Relaxed structures from a DFT study of Si at the coherent interface of Cu(111) with two sheets of h-BN

They can include metastable forms and reference structures, such as a clean host or a free molecule. Learned potentials proposed many of the starting structures, and made any amorphous part.

A periodic cell (B24Cu83N24Si), relaxed in r2SCAN+rVV10 with the first 36 atoms held:
132
Lattice="7.5523 4.3603 0 -7.5523 4.3603 0 -1.2587 0.7267 21.7757" pbc="T T T"
B -1.233 2.163 15.722
B 1.284 2.163 15.722
N -2.492 2.89 15.715
N 0.026 2.89 15.715
N 2.543 2.89 15.715
B -5.009 4.343 15.722
B -2.492 4.343 15.722
B 0.026 4.343 15.722
B 2.543 4.343 15.722
B 5.06 4.344 15.722
N -6.268 5.07 15.715
N -3.751 5.07 15.715
N -1.233 5.07 15.715
N 1.284 5.07 15.715
N 3.802 5.07 15.715
N 6.319 5.07 15.715
B -3.751 6.523 15.722
B -1.233 6.523 15.722
B 1.284 6.523 15.722
B 3.802 6.523 15.722
N -2.491 7.25 15.715
N 0.026 7.25 15.715
N 2.543 7.25 15.715
B 0.026 8.704 15.722
Cu -2.492 2.89 18.837
Cu 0.026 2.89 18.837
Cu 2.543 2.89 18.837
Cu -6.268 5.07 18.837
Cu -3.751 5.07 18.837
Cu -1.233 5.07 18.837
Cu 1.284 5.07 18.837
Cu 3.802 5.07 18.837
Cu 6.319 5.07 18.837
Cu -2.491 7.25 18.837
Cu 0.026 7.25 18.837
Cu 2.543 7.25 18.837
Cu -2.498 2.894 1.139
Cu 0.017 2.896 1.141
Cu 2.538 2.893 1.139
Cu -6.276 5.075 1.136
Cu -3.755 5.075 1.137
Cu -1.236 5.076 1.141
Cu 1.278 5.071 1.141
Cu 3.796 5.07 1.141
Cu 6.31 5.075 1.141
Cu -2.495 7.256 1.141
Cu 0.021 7.254 1.139
Cu 2.537 7.252 1.137
Cu -1.245 2.171 3.198
Cu 1.272 2.171 3.19
Cu -5.018 4.349 3.18
Cu 0.016 4.349 3.202
Cu 2.534 4.344 3.198
Cu 5.052 4.35 3.202
Cu -2.497 4.351 3.189
Cu -3.754 6.531 3.19
Cu -1.238 6.531 3.198
Cu 1.276 6.524 3.19
Cu 3.793 6.525 3.189
Cu 0.013 8.712 3.19
Cu -3.751 3.618 5.224
Cu -5.015 5.806 5.225
Cu 1.274 7.979 5.225
Cu 0.016 1.443 5.252
Cu -1.237 3.622 5.258
Cu 1.276 3.619 5.258
Cu 3.798 3.62 5.258
Cu -2.493 5.803 5.251
Cu 0.022 5.8 5.258
Cu 2.538 5.796 5.251
Cu 5.054 5.799 5.258
Cu -1.239 7.984 5.258
Cu -1.236 0.713 7.315
Cu -5.018 2.904 7.271
Cu -2.496 2.893 7.293
Cu 0.022 2.892 7.314
Cu 2.535 2.902 7.294
Cu -6.27 5.072 7.27
Cu -3.766 5.073 7.271
Cu -1.249 5.072 7.314
Cu 1.276 5.083 7.314
Cu 3.793 5.084 7.315
Cu -2.506 7.252 7.315
Cu 0.012 7.252 7.294
Cu -1.248 2.173 9.337
Cu 2.531 4.347 9.338
Si -5.022 4.352 9.302
Cu 0.014 4.35 9.343
Cu 5.049 4.351 9.344
Cu -1.242 6.533 9.338
Cu 1.287 2.146 9.35
Cu -3.777 2.196 9.352
Cu -7.509 4.351 9.35
Cu -2.533 4.351 9.352
Cu -3.776 6.507 9.351
Cu 1.287 6.556 9.351
B -1.238 0.714 12.467
N -3.757 2.168 12.487
N -1.239 2.168 12.472
N 1.279 2.167 12.488
B -5.015 2.896 12.506
B -2.498 2.895 12.475
B 0.02 2.894 12.467
B 2.537 2.894 12.476
N -7.532 4.348 12.488
N -5.015 4.348 12.548
N -2.498 4.348 12.487
N 0.02 4.348 12.467
N 2.537 4.348 12.473
N 5.055 4.348 12.467
B -6.272 5.074 12.506
B -3.758 5.074 12.506
B -1.239 5.075 12.467
B 1.279 5.075 12.468
B 3.796 5.075 12.467
N -3.756 6.528 12.489
N -1.239 6.528 12.473
N 1.279 6.529 12.489
B -2.498 7.255 12.468
B 0.02 7.255 12.476
Cu -1.236 2.165 20.869
Cu 1.284 2.163 20.868
Cu -5.011 4.344 20.868
Cu -2.494 4.345 20.868
Cu 0.024 4.342 20.868
Cu 2.544 4.343 20.868
Cu 5.061 4.345 20.868
Cu -3.749 6.525 20.869
Cu -1.232 6.524 20.868
Cu 1.284 6.522 20.869
Cu 3.799 6.525 20.868
Cu 0.025 8.704 20.868

A periodic cell (B24Cu83N24Si), relaxed in r2SCAN+rVV10 with the first 36 atoms held:
132
Lattice="7.5523 4.3603 0 -7.5523 4.3603 0 -1.2587 0.7267 21.7757" pbc="T T T"
B -1.233 2.163 15.722
B 1.284 2.163 15.722
N -2.492 2.89 15.715
N 0.026 2.89 15.715
N 2.543 2.89 15.715
B -5.009 4.343 15.722
B -2.492 4.343 15.722
B 0.026 4.343 15.722
B 2.543 4.343 15.722
B 5.06 4.344 15.722
N -6.268 5.07 15.715
N -3.751 5.07 15.715
N -1.233 5.07 15.715
N 1.284 5.07 15.715
N 3.802 5.07 15.715
N 6.319 5.07 15.715
B -3.751 6.523 15.722
B -1.233 6.523 15.722
B 1.284 6.523 15.722
B 3.802 6.523 15.722
N -2.491 7.25 15.715
N 0.026 7.25 15.715
N 2.543 7.25 15.715
B 0.026 8.704 15.722
Cu -2.492 2.89 18.837
Cu 0.026 2.89 18.837
Cu 2.543 2.89 18.837
Cu -6.268 5.07 18.837
Cu -3.751 5.07 18.837
Cu -1.233 5.07 18.837
Cu 1.284 5.07 18.837
Cu 3.802 5.07 18.837
Cu 6.319 5.07 18.837
Cu -2.491 7.25 18.837
Cu 0.026 7.25 18.837
Cu 2.543 7.25 18.837
Cu -1.239 0.715 1.143
Cu -5.016 2.895 1.144
Cu -2.499 2.895 1.141
Cu 0.019 2.894 1.143
Cu 2.536 2.894 1.141
Cu -6.274 5.074 1.145
Cu -3.758 5.074 1.144
Cu -1.239 5.074 1.144
Cu 1.278 5.074 1.144
Cu 3.796 5.074 1.144
Cu -2.498 7.255 1.144
Cu 0.019 7.255 1.142
Cu -1.244 2.171 3.198
Cu 1.275 2.172 3.197
Cu 2.533 4.35 3.197
Cu -5.019 4.35 3.205
Cu -2.503 4.351 3.199
Cu 0.015 4.35 3.204
Cu 5.05 4.351 3.204
Cu -3.763 6.532 3.197
Cu -1.243 6.53 3.197
Cu 1.272 6.532 3.197
Cu 3.791 6.531 3.199
Cu 0.014 8.709 3.197
Cu 0.03 1.435 5.244
Cu -2.5 5.817 5.245
Cu 2.522 5.796 5.245
Cu -2.499 1.445 5.258
Cu -3.757 3.622 5.26
Cu -1.243 3.621 5.258
Cu 1.277 3.622 5.258
Cu 3.792 3.623 5.259
Cu -5.018 5.803 5.258
Cu 0.017 5.804 5.259
Cu -1.24 7.983 5.258
Cu 1.275 7.983 5.258
Cu -1.25 0.722 7.304
Cu -5.013 2.902 7.305
Si -2.502 2.898 7.29
Cu 0.008 2.901 7.304
Cu 2.531 2.898 7.313
Cu -6.28 5.079 7.316
Cu -3.762 5.07 7.305
Cu -1.246 5.069 7.305
Cu 1.275 5.08 7.315
Cu 3.798 5.084 7.304
Cu -2.504 7.256 7.315
Cu 0.014 7.259 7.313
Cu -3.755 2.177 9.331
Cu -1.254 2.177 9.329
Cu 1.266 2.174 9.349
Cu -2.505 4.343 9.331
Cu -7.543 4.358 9.348
Cu 2.535 4.355 9.344
Cu -3.763 6.526 9.346
Cu -1.245 6.528 9.344
Cu 1.278 6.536 9.346
Cu 5.048 4.343 9.366
Cu -5.031 4.358 9.372
Cu 0.022 4.358 9.366
B -1.237 0.716 12.466
N -3.754 2.168 12.481
N -1.237 2.169 12.482
N 1.28 2.168 12.469
B -5.013 2.895 12.465
B -2.496 2.895 12.474
B 0.021 2.895 12.466
B 2.539 2.895 12.46
N -7.531 4.349 12.469
N -5.013 4.348 12.471
N -2.496 4.348 12.481
N 0.022 4.349 12.469
N 2.539 4.348 12.466
N 5.057 4.349 12.469
B -6.272 5.075 12.462
B -3.754 5.075 12.465
B -1.238 5.075 12.465
B 1.28 5.075 12.46
B 3.798 5.076 12.465
N -3.754 6.529 12.467
N -1.237 6.529 12.466
N 1.28 6.529 12.467
B -2.496 7.255 12.46
B 0.022 7.256 12.46
Cu -1.234 2.164 20.871
Cu 1.283 2.164 20.87
Cu -5.011 4.345 20.87
Cu -2.492 4.344 20.87
Cu 0.025 4.345 20.87
Cu 2.543 4.344 20.871
Cu 5.059 4.343 20.87
Cu -3.751 6.524 20.871
Cu -1.234 6.524 20.871
Cu 1.284 6.524 20.871
Cu 3.802 6.524 20.87
Cu 0.024 8.704 20.87

A periodic cell (B24Cu84N24Si), relaxed in r2SCAN+rVV10 with the first 36 atoms held:
133
Lattice="7.5523 4.3603 0 -7.5523 4.3603 0 -1.2587 0.7267 21.7757" pbc="T T T"
B -1.233 2.163 15.722
B 1.284 2.163 15.722
N -2.492 2.89 15.715
N 0.026 2.89 15.715
N 2.543 2.89 15.715
B -5.009 4.343 15.722
B -2.492 4.343 15.722
B 0.026 4.343 15.722
B 2.543 4.343 15.722
B 5.06 4.344 15.722
N -6.268 5.07 15.715
N -3.751 5.07 15.715
N -1.233 5.07 15.715
N 1.284 5.07 15.715
N 3.802 5.07 15.715
N 6.319 5.07 15.715
B -3.751 6.523 15.722
B -1.233 6.523 15.722
B 1.284 6.523 15.722
B 3.802 6.523 15.722
N -2.491 7.25 15.715
N 0.026 7.25 15.715
N 2.543 7.25 15.715
B 0.026 8.704 15.722
Cu -2.492 2.89 18.837
Cu 0.026 2.89 18.837
Cu 2.543 2.89 18.837
Cu -6.268 5.07 18.837
Cu -3.751 5.07 18.837
Cu -1.233 5.07 18.837
Cu 1.284 5.07 18.837
Cu 3.802 5.07 18.837
Cu 6.319 5.07 18.837
Cu -2.491 7.25 18.837
Cu 0.026 7.25 18.837
Cu 2.543 7.25 18.837
Cu -2.494 2.895 1.112
Cu 0.025 2.889 1.109
Cu 2.547 2.89 1.113
Cu -6.268 5.069 1.102
Cu -3.747 5.075 1.113
Cu -1.232 5.069 1.113
Cu 1.283 5.065 1.109
Cu 3.797 5.073 1.11
Cu 6.314 5.074 1.106
Cu 0.023 7.249 1.104
Cu -2.493 7.252 1.113
Cu 2.541 7.252 1.105
Cu -3.755 2.17 3.147
Cu -1.239 2.168 3.15
Cu 1.288 2.157 3.14
Cu -5.005 4.347 3.138
Cu 5.052 4.35 3.148
Cu -1.235 6.521 3.147
Cu 1.281 6.518 3.135
Cu 0.02 8.704 3.13
Cu -2.488 4.35 3.16
Cu 0.026 4.336 3.156
Cu 2.544 4.34 3.153
Cu -3.745 6.527 3.166
Cu 1.291 7.973 5.145
Cu -2.503 1.448 5.193
Cu 0.026 1.435 5.165
Cu -3.736 3.626 5.187
Cu -1.228 3.619 5.214
Cu 1.294 3.59 5.185
Cu 3.807 3.619 5.217
Cu -4.997 5.79 5.195
Cu -2.479 5.799 5.219
Cu 0.027 5.79 5.184
Cu 2.546 5.788 5.175
Cu -1.24 7.976 5.164
Cu -4.986 2.889 7.17
Cu 0.031 2.883 7.232
Cu 1.291 5.024 7.178
Cu -6.267 5.06 7.192
Cu 6.295 5.08 7.177
Cu 0.031 7.267 7.183
Cu -2.486 2.904 7.257
Cu 2.555 2.865 7.252
Cu -3.745 5.065 7.257
Cu -1.214 5.087 7.274
Cu 3.796 5.076 7.255
Cu -2.482 7.246 7.257
Si -7.597 4.463 9.123
Cu 1.36 6.399 9.098
Cu 1.291 2.144 9.293
Cu -3.738 2.174 9.279
Cu -1.236 2.18 9.298
Cu -5.027 4.321 9.259
Cu 0.039 4.324 9.277
Cu 2.574 4.293 9.28
Cu -2.475 4.365 9.302
Cu 5.076 4.353 9.295
Cu -3.718 6.511 9.294
Cu -1.151 6.575 9.325
Cu 0.835 7.749 10.846
N -1.267 2.179 12.577
N 1.249 2.183 12.61
B -2.525 2.908 12.569
B -0.01 2.907 12.57
B 2.508 2.908 12.566
N -2.527 4.359 12.584
N -0.01 4.362 12.583
N 2.507 4.362 12.561
N 5.026 4.36 12.594
B -3.78 5.091 12.612
B -1.272 5.082 12.61
B 1.249 5.076 12.592
B 3.766 5.087 12.566
B 6.274 5.093 12.626
N -3.788 6.542 12.587
N 3.769 6.54 12.603
B -2.534 7.267 12.616
B -5.026 2.909 12.675
N -5.038 4.364 12.703
B -6.295 5.101 12.695
N -1.282 6.533 12.706
N 1.248 6.545 12.682
N -0.01 8.722 12.732
B -0.037 7.256 12.767
Cu 0.026 8.703 20.85
Cu -1.232 2.162 20.852
Cu 1.288 2.163 20.853
Cu -5.009 4.345 20.853
Cu -2.49 4.342 20.853
Cu 0.029 4.34 20.852
Cu 2.546 4.344 20.853
Cu 5.061 4.343 20.853
Cu -3.747 6.523 20.853
Cu -1.232 6.52 20.853
Cu 1.284 6.522 20.852
Cu 3.801 6.525 20.853

A periodic cell (B24Cu84N24Si), relaxed in r2SCAN+rVV10 with the first 36 atoms held:
133
Lattice="7.5523 4.3603 0 -7.5523 4.3603 0 -1.2587 0.7267 21.7757" pbc="T T T"
B -1.233 2.163 15.722
B 1.284 2.163 15.722
N -2.492 2.89 15.715
N 0.026 2.89 15.715
N 2.543 2.89 15.715
B -5.009 4.343 15.722
B -2.492 4.343 15.722
B 0.026 4.343 15.722
B 2.543 4.343 15.722
B 5.06 4.344 15.722
N -6.268 5.07 15.715
N -3.751 5.07 15.715
N -1.233 5.07 15.715
N 1.284 5.07 15.715
N 3.802 5.07 15.715
N 6.319 5.07 15.715
B -3.751 6.523 15.722
B -1.233 6.523 15.722
B 1.284 6.523 15.722
B 3.802 6.523 15.722
N -2.491 7.25 15.715
N 0.026 7.25 15.715
N 2.543 7.25 15.715
B 0.026 8.704 15.722
Cu -2.492 2.89 18.837
Cu 0.026 2.89 18.837
Cu 2.543 2.89 18.837
Cu -6.268 5.07 18.837
Cu -3.751 5.07 18.837
Cu -1.233 5.07 18.837
Cu 1.284 5.07 18.837
Cu 3.802 5.07 18.837
Cu 6.319 5.07 18.837
Cu -2.491 7.25 18.837
Cu 0.026 7.25 18.837
Cu 2.543 7.25 18.837
Cu -2.5 2.895 1.108
Cu 0.014 2.897 1.113
Cu 2.533 2.892 1.112
Cu -6.281 5.078 1.106
Cu -3.759 5.076 1.104
Cu -1.237 5.077 1.111
Cu 1.279 5.073 1.114
Cu 3.793 5.07 1.111
Cu 6.307 5.076 1.113
Cu -2.497 7.253 1.114
Cu 0.019 7.258 1.112
Cu 2.534 7.255 1.104
Cu -5.026 4.353 3.133
Cu -2.499 4.356 3.135
Cu 3.787 6.523 3.135
Cu -1.25 2.173 3.155
Cu 1.262 2.175 3.153
Cu 2.531 4.339 3.157
Cu 5.045 4.343 3.158
Cu 0.018 4.356 3.158
Cu -3.763 6.528 3.151
Cu -1.235 6.536 3.156
Cu 1.275 6.532 3.15
Cu 0.004 8.717 3.153
Cu -3.75 3.616 5.139
Cu -0.005 1.454 5.206
Cu -6.288 3.633 5.175
Cu -1.239 3.633 5.184
Cu 1.272 3.638 5.214
Cu 3.789 3.604 5.213
Cu -5.034 5.806 5.175
Cu -2.49 5.807 5.179
Cu 0.031 5.814 5.21
Cu 2.536 5.79 5.18
Cu 5.042 5.793 5.185
Cu -1.258 7.976 5.214
Cu -2.505 2.896 7.185
Si -6.319 5.1 7.166
Cu -3.756 5.084 7.157
Cu -1.223 5.094 7.223
Cu 3.786 5.052 7.229
Cu 2.528 7.246 7.158
Cu -1.259 0.728 7.261
Cu -0.004 2.902 7.261
Cu 2.521 2.866 7.269
Cu 1.285 5.083 7.271
Cu -2.504 7.243 7.273
Cu 0.036 7.281 7.267
Cu -5.14 4.414 9.051
Cu -2.477 4.371 9.166
Cu 3.782 6.508 9.18
Cu -1.284 2.192 9.322
Cu 1.229 2.194 9.3
Cu 2.529 4.335 9.295
Cu 5.029 4.336 9.297
Cu 0.019 4.373 9.295
Cu -3.769 6.498 9.331
Cu -1.234 6.541 9.294
Cu 1.293 6.548 9.328
Cu -0.032 8.735 9.3
Cu -3.958 3.776 10.871
N -1.224 2.158 12.608
N 1.291 2.159 12.578
B 0.033 2.887 12.565
B 2.548 2.89 12.583
N 0.03 4.339 12.569
N 2.548 4.341 12.577
N 5.067 4.342 12.57
B -6.273 5.073 12.609
B -1.22 5.071 12.602
B 1.288 5.064 12.577
B 3.808 5.059 12.604
B 6.326 5.066 12.565
N -3.744 6.53 12.645
N -1.228 6.52 12.576
N 1.283 6.516 12.636
B 0.029 7.247 12.579
B -2.484 7.251 12.581
N 0.033 8.7 12.576
B -2.473 2.878 12.687
N -5.003 4.34 12.711
N -2.483 4.341 12.707
B -3.738 5.089 12.717
N 3.809 6.517 12.707
B 2.534 7.23 12.71
Cu -1.238 2.166 20.854
Cu 1.283 2.164 20.852
Cu -5.011 4.344 20.852
Cu -2.494 4.346 20.853
Cu 0.023 4.344 20.855
Cu 2.541 4.343 20.855
Cu 5.059 4.345 20.855
Cu -3.751 6.526 20.853
Cu -1.233 6.525 20.855
Cu 1.282 6.522 20.853
Cu 3.798 6.524 20.853
Cu 0.024 8.705 20.852

A slab (B24Cu83N24Si), relaxed in r2SCAN+rVV10 with the first 36 atoms held:
132
Lattice="7.5523 4.3603 0 -7.5523 4.3603 0 0 0 31.69" pbc="T T F"
B -1.234 2.165 9.799
B 1.283 2.165 9.799
N -2.493 2.891 9.792
N 0.024 2.891 9.792
N 2.542 2.891 9.792
B -5.011 4.345 9.799
B -2.493 4.345 9.799
B 0.024 4.345 9.799
B 2.542 4.345 9.799
B 5.059 4.345 9.799
N -6.269 5.071 9.792
N -3.752 5.072 9.792
N -1.234 5.072 9.792
N 1.283 5.072 9.792
N 3.801 5.072 9.792
N 6.318 5.072 9.792
B -3.752 6.525 9.799
B -1.234 6.525 9.799
B 1.283 6.525 9.799
B 3.801 6.525 9.799
N -2.493 7.251 9.792
N 0.024 7.252 9.792
N 2.542 7.252 9.792
B 0.024 8.705 9.799
Cu -2.493 2.891 12.914
Cu 0.024 2.891 12.914
Cu 2.542 2.891 12.914
Cu -6.269 5.071 12.914
Cu -3.752 5.072 12.914
Cu -1.234 5.072 12.914
Cu 1.283 5.072 12.914
Cu 3.801 5.072 12.914
Cu 6.318 5.072 12.914
Cu -2.493 7.251 12.914
Cu 0.024 7.252 12.914
Cu 2.542 7.252 12.914
B -1.234 0.713 6.496
N -3.751 2.167 6.493
N -1.234 2.167 6.493
N 1.284 2.167 6.493
B -5.01 2.894 6.496
B -2.493 2.894 6.496
B 0.025 2.894 6.496
B 2.542 2.893 6.496
N -7.527 4.347 6.493
N -5.01 4.347 6.493
N -2.493 4.347 6.493
N 0.025 4.347 6.493
N 2.542 4.347 6.493
N 5.06 4.347 6.493
B -6.269 5.074 6.496
B -3.751 5.074 6.496
B -1.234 5.074 6.496
B 1.284 5.074 6.496
B 3.801 5.074 6.496
N -3.751 6.527 6.493
N -1.234 6.527 6.493
N 1.284 6.527 6.493
B -2.493 7.254 6.496
B 0.025 7.254 6.496
Cu -1.236 2.166 14.947
Cu 1.283 2.165 14.947
Cu -7.527 4.346 14.947
Cu -5.01 4.345 14.947
Cu -2.494 4.346 14.946
Cu 0.023 4.344 14.946
Cu 2.543 4.344 14.946
Cu 5.061 4.346 14.946
Cu -3.749 6.527 14.948
Cu -1.232 6.526 14.947
Cu 1.283 6.524 14.947
Cu 3.799 6.525 14.947
Cu -2.49 1.443 16.999
Cu 0.028 1.442 16.995
Cu -6.264 3.62 16.995
Cu -3.747 3.621 16.997
Cu -1.231 3.623 16.999
Cu 1.288 3.621 16.997
Cu 3.808 3.623 16.998
Cu -5.003 5.803 16.994
Cu -2.485 5.802 16.998
Cu 0.03 5.799 16.999
Cu 2.547 5.799 16.999
Cu -1.229 7.982 16.997
Cu -6.262 5.076 19.042
Cu -1.23 0.717 19.05
Cu -5.004 2.892 19.051
Cu -2.488 2.897 19.059
Cu 0.028 2.897 19.051
Cu 2.552 2.897 19.051
Cu -3.742 5.078 19.051
Cu -1.227 5.076 19.061
Cu 1.29 5.073 19.059
Cu 3.808 5.075 19.061
Cu -2.484 7.257 19.058
Cu 0.032 7.253 19.05
Cu -3.749 2.166 21.118
Cu -1.231 2.167 21.115
Cu 1.287 2.17 21.093
Cu -7.527 4.345 21.092
Cu -5.004 4.346 21.093
Cu -2.489 4.348 21.118
Cu 0.027 4.347 21.118
Cu 2.547 4.347 21.118
Cu 5.061 4.348 21.118
Cu -3.748 6.527 21.116
Cu -1.231 6.525 21.118
Cu 1.287 6.527 21.115
Cu -2.477 1.437 23.175
Cu 0.042 1.437 23.151
Cu -6.261 3.635 23.151
Cu -3.739 3.618 23.158
Cu -1.219 3.618 23.176
Cu 1.289 3.63 23.158
Cu 3.8 3.618 23.176
Cu -5.015 5.796 23.15
Cu -2.494 5.798 23.176
Cu 0.032 5.813 23.175
Cu 2.549 5.812 23.176
Cu -1.233 7.98 23.158
Cu -1.196 0.716 25.222
Cu -5.013 2.922 25.222
Cu -2.485 2.898 25.199
Cu 0.049 2.874 25.222
Cu 2.537 2.873 25.22
Si -6.259 5.078 25.239
Cu -3.77 5.076 25.22
Cu -1.225 5.078 25.204
Cu 1.293 5.076 25.199
Cu 3.81 5.077 25.204
Cu -2.481 7.259 25.197
Cu 0.048 7.283 25.222

A slab (B24Cu83N24Si), relaxed in r2SCAN+rVV10 with the first 36 atoms held:
132
Lattice="7.5523 4.3603 0 -7.5523 4.3603 0 0 0 31.69" pbc="T T F"
B -1.234 2.165 9.799
B 1.283 2.165 9.799
N -2.493 2.891 9.792
N 0.024 2.891 9.792
N 2.542 2.891 9.792
B -5.011 4.345 9.799
B -2.493 4.345 9.799
B 0.024 4.345 9.799
B 2.542 4.345 9.799
B 5.059 4.345 9.799
N -6.269 5.071 9.792
N -3.752 5.072 9.792
N -1.234 5.072 9.792
N 1.283 5.072 9.792
N 3.801 5.072 9.792
N 6.318 5.072 9.792
B -3.752 6.525 9.799
B -1.234 6.525 9.799
B 1.283 6.525 9.799
B 3.801 6.525 9.799
N -2.493 7.251 9.792
N 0.024 7.252 9.792
N 2.542 7.252 9.792
B 0.024 8.705 9.799
Cu -2.493 2.891 12.914
Cu 0.024 2.891 12.914
Cu 2.542 2.891 12.914
Cu -6.269 5.071 12.914
Cu -3.752 5.072 12.914
Cu -1.234 5.072 12.914
Cu 1.283 5.072 12.914
Cu 3.801 5.072 12.914
Cu 6.318 5.072 12.914
Cu -2.493 7.251 12.914
Cu 0.024 7.252 12.914
Cu 2.542 7.252 12.914
B -1.233 0.713 6.503
N -3.751 2.166 6.5
N -1.233 2.166 6.5
N 1.284 2.166 6.5
B -5.01 2.893 6.503
B -2.492 2.893 6.503
B 0.025 2.893 6.503
B 2.543 2.893 6.503
N -7.527 4.346 6.5
N -5.009 4.347 6.5
N -2.492 4.346 6.501
N 0.026 4.347 6.501
N 2.543 4.346 6.501
N 5.06 4.346 6.5
B -6.268 5.073 6.503
B -3.751 5.073 6.503
B -1.233 5.073 6.503
B 1.284 5.073 6.503
B 3.802 5.073 6.503
N -3.751 6.527 6.5
N -1.233 6.527 6.501
N 1.284 6.527 6.501
B -2.492 7.253 6.503
B 0.025 7.253 6.503
Cu -3.751 2.165 14.947
Cu -1.233 2.166 14.949
Cu 1.284 2.165 14.948
Cu -7.527 4.347 14.947
Cu -5.01 4.346 14.947
Cu -2.491 4.346 14.947
Cu 0.027 4.346 14.947
Cu 2.544 4.345 14.947
Cu 5.06 4.346 14.948
Cu -3.75 6.526 14.949
Cu -1.233 6.527 14.947
Cu 1.284 6.526 14.948
Cu -2.483 1.443 16.998
Cu 0.035 1.444 16.998
Cu -6.258 3.623 16.997
Cu -3.741 3.624 16.994
Cu -1.224 3.625 16.998
Cu 1.293 3.625 16.995
Cu 3.811 3.624 16.998
Cu -5.001 5.804 16.998
Cu -2.482 5.804 16.998
Cu 0.034 5.804 16.999
Cu 2.552 5.805 16.997
Cu -1.223 7.984 16.995
Cu -1.219 0.72 19.052
Cu -4.994 2.901 19.053
Cu -2.476 2.901 19.053
Cu 0.043 2.902 19.053
Cu 2.557 2.9 19.052
Cu -6.252 5.08 19.059
Cu -3.735 5.081 19.053
Cu -1.219 5.08 19.061
Cu 1.3 5.079 19.053
Cu 3.817 5.081 19.059
Cu -2.475 7.262 19.053
Cu 0.039 7.263 19.053
Cu -3.737 2.176 21.115
Cu -1.207 2.166 21.102
Cu 1.299 2.174 21.116
Cu -7.513 4.352 21.116
Cu -4.993 4.351 21.115
Cu -2.481 4.352 21.117
Cu 0.039 4.353 21.116
Cu 2.556 4.354 21.116
Cu 5.076 4.354 21.116
Cu -3.736 6.548 21.102
Cu -1.22 6.534 21.116
Cu 1.285 6.526 21.101
Cu -2.481 1.456 23.165
Cu 0.043 1.45 23.173
Cu -6.243 3.63 23.166
Si -3.734 3.628 23.157
Cu -1.224 3.632 23.167
Cu 1.302 3.63 23.171
Cu 3.821 3.628 23.173
Cu -4.989 5.799 23.165
Cu -2.475 5.8 23.166
Cu 0.043 5.809 23.176
Cu 2.566 5.814 23.165
Cu -1.214 7.989 23.172
Cu -1.218 0.724 25.206
Cu -4.982 2.907 25.203
Cu -2.481 2.908 25.204
Cu 0.04 2.905 25.209
Cu 2.562 2.899 25.207
Cu -6.257 5.088 25.231
Cu -3.732 5.073 25.203
Cu -1.206 5.088 25.239
Cu 1.306 5.087 25.213
Cu 3.821 5.073 25.23
Cu -2.473 7.257 25.209
Cu 0.05 7.264 25.214
